## Hg$_2$Be$_3$Se$_3$Te$_2$ [Cm]
PBEsol results
hole effective mass m$_h$* harmonically averaged over directions: 0.358 mₑ